* AuRaSeF [P4/nmm], biaxially strained by -1.5% in the (110) plane: HSE06 calculated band gap 1.07 eV
* Al₃W₃NbTa₂Ti₃ [Cmm2]: r2SCAN calculated band gap 0.00 eV
* GaTa₂ [P6₃/mmc]: HSE06 calculated band gap 0.00 eV
* K₄SeSO₆ [P3m1], biaxially strained by -1% in the (0001) plane: HSE06 calculated band gap 5.79 eV